DD-RSH-CAM with spin-orbit coupling predicts that HgGaF5 (C2/c) has a calculated band gap of 7.6 eV.